DFT results

SrAuGa2Sn in Imm2 by AM05 (remark: doubtful: it includes the strain energy of another functional's geometry) -> ΔHf -0.52 eV atom⁻¹
MgRb₂Cl₂I₂ in I4/mmm, S substitutional on I (SI), substituted fraction x = 1/10 by DFT-r2SCAN (remark: doubtful) -> largest on-site spin moment 0.660 Bohr magnetons
BiSc₂Ba₃O₉ in P3̄m1 by DFT-HSE06 -> density of electronic states g(E) within roughly 0.4 eV on either side of the Fermi level 0.486 states/eV per atom
K₂RbBr₃ in P1 by PET-OMAD-S+D3(BJ) (machine-learned potential) -> bulk modulus K 17 GPa